Calculated properties

Within HSE06, the (110) surface of BaTa2O6 (Pbam) (ending in half a plane of Ba over O, from the bulk band edges) is found to have an electron affinity (EA) of 0.9 eV.
Within r²SCAN+U, a (100)-oriented surface of perovskite iron(II) titanate (Pnma, no. 62) (2 O termination above O, from the bulk band edges) is found to have an electron affinity (EA) of 3.9 eV.
A (001)-oriented surface of C12H12Cl4Cu2N6 (C2/c, no. 15) (H termination above CH, H (out of CuH), C (out of C2H), C, Cl, N, C (out of CCl), CH (out of C2H), Cu (out of CuH), C and NH2Cl, from the bulk band edges) was studied in HSE06, where its electron affinity (EA) equals 3.0 eV.
Within r2SCAN, a (100)-oriented surface of LaNiBi (F-43m, no. 216) (a half layer of Ni termination above LaBi, from the bulk band edges) is found to have an electron affinity (EA) of 3.1 eV.
Within r2SCAN, the (001) surface of K2Na2IrO4 (P21/c) (ending in half a plane of K over O, Na2O, KIrO, O, O, KIrO, Na2O, O and 2 K, from the bulk band edges) is found to have an electron affinity (EA) of 1.2 eV.
Within r²SCAN+U, the (011) surface of SrCr2O4 (Pmmn) (ending in half a plane of O over Sr, from the bulk band edges) is found to have an electron affinity (EA) of 1.4 eV.
A (100)-oriented surface of Pb9O4Br10 (P4/n, no. 85) (Pb termination above Br, from the bulk band edges) was studied in HSE06, where its electron affinity (EA) equals 3.2 eV.
Within r²SCAN+rVV10, a (101)-oriented surface of Al2SnTe (I-42d, no. 122) (a half layer of Al termination above Te, from the bulk band edges) is found to have an electron affinity (EA) of 3.8 eV.
Within HSE06, the (110) surface of MgScRhO4 (Imma) (ending in half a plane of Mg over 2 O, from the bulk band edges) is found to have an electron affinity (EA) of 2.4 eV.
The (10-12) surface of YCuZnAs2 (P3m1) (ending in As over Zn, from the bulk band edges) was studied in r2SCAN, where its electron affinity (EA) equals 3.9 eV.
Within r²SCAN+rVV10, the (100) surface of C4H3KN2O4 (C2/c) (ending in OH over O, from the bulk band edges) is found to have an electron affinity (EA) of 3.0 eV.
A (101)-oriented surface of tetragonal copper cadmium germanium selenide (a half layer of Cd termination above Se, from the bulk band edges) was studied in r2SCAN, where its electron affinity (EA) equals 4.7 eV.